compound; space group; system; functional; remark; formation energy [eV per atom]; experiment
Rb2Ag8Te3Se3; Pmm2; -; MACE-MPA-0 (machine-learned potential); -; -0.33; -
Ru2ZnSi (ruthenium zinc silicide); P4/mmm; -; DFT-PBEsol; -; -0.37; -
ZnSnBr6; R3; sheet, 1 layer; PET-OMAD-S+D3(BJ) (machine-learned potential); -; -0.90; -
TiSn3S7Se; Cm; sheet, 1 layer; r2SCAN+D3(BJ); -; -0.69; -
Zn2PBr; P3m1; -; DFT (LDA); doubtful: it includes the strain energy of another functional's geometry; -0.43; -
chalcopyrite CdSnP2; I-42d; -; PET-OMAD-S (machine-learned potential); -; -0.09; formation enthalpy = -89.8 kJ/mol
TaNbSe8I; I422; -; DFT-PBEsol; -; -0.59; -
Bi3SbS3Te3; Pm; -; PET-MAD-S 1.6+D3(BJ) (machine-learned potential); -; -0.36; -
Bi2In2As3Br3; Cm; 2D slab, 1L; PBE+D3(BJ); -; -0.30; -
Fe2AsI; P4mm; -; rev-vdW-DF2; -; 0.02; -
Y2Re4Si2BC; C2/m; -; RPBE; -; -0.47; -
Nb2Se3SBr4; Cm; -; SCAN; doubtful: it includes the strain energy of another functional's geometry; -0.95; -
Hf2ZrCN2; P-3m1; -; optB88-vdW; doubtful: it includes the strain energy of another functional's geometry; -1.78; -
SC16 GaAs; -; -; WC; doubtful: it includes the strain energy of another functional's geometry; -0.20; GaAs (F-43m): formation enthalpy = -71 kJ/mol, or -0.368 eV/atom (298 K)
La3YTa2Nb2O16; C2; -; MACE-MPA-0 (machine-learned potential); -; -3.35; -
InAl3O6 (indium aluminum oxide); R3; -; SevenNet-l3i5 (machine-learned potential); -; -2.60; -
TaNb3AsP3; Cm; -; DFT-PBEsol; -; -0.99; -
YBiI6 (yttrium bismuth iodide); R3; -; DFT (LDA); doubtful: it includes the strain energy of another functional's geometry; -1.32; -
NaInTe2 (sodium indium telluride); I4/mcm; -; DFT-r2SCAN; doubtful: it includes the strain energy of another functional's geometry; -0.74; -
Cs2NaLiSiO4; P1; -; DFT-PBE; -; -2.08; -
Zr2SnMoTe8 (zirconium tin molybdenum telluride); P2/m; -; vdW-DF; "not the ground state; doubtful: it includes the strain energy of another functional's geometry"; -0.46; -
VWN2 (vanadium tungsten nitride); Imm2; -; DFT-PBEsol; -; -0.93; -
BaSrHf2O6 (barium strontium hafnium oxide); I-42m; -; DFT-PBE; -; -3.38; -
Ga2Te5 (gallium telluride); I4/m; -; vdW-DF-C09; -; -0.22; -
Co2HfSi2 (cobalt hafnium silicide); I4/mmm; -; DFT-PBE; doubtful: it includes the strain energy of another functional's geometry; -0.73; -
CsLaSi4 (cesium lanthanum silicide); C2221; -; PET-OMat-S (machine-learned potential); -; -0.09; -
YSc3AlInN6; Pmm2; -; DFT-PBEsol; -; -1.42; -
K3AuSi3Ge; Pmn21; -; PET-MAD-S 1.6 (machine-learned potential); -; -0.21; -
WMo2Si6 (tungsten molybdenum silicide); C222; -; PET-MAD-S 1.6 (machine-learned potential); -; -0.36; -
MgScGaO4 (magnesium scandium gallium oxide); R3m; -; MACE-MPA-0 (machine-learned potential); -; -2.83; -
CuSnO2 (copper tin oxide); P4mm; -; DFT-PBE; doubtful: it includes the strain energy of another functional's geometry; -0.81; -
MgCd4HgSe4S2; Cm; -; DFT-PBEsol; -; -0.62; -